Compound  Space group  System  Theory  Hole effective mass (harmonic mean over directions) [mₑ]
Pb$_{3}$GeS$_{4}$  Pmn2$_{1}$  -  DFT (PBEsol)  0.285
C32H30O8S2  P-1  at 0.5 GPa  PBEsol+D3(BJ)  5.203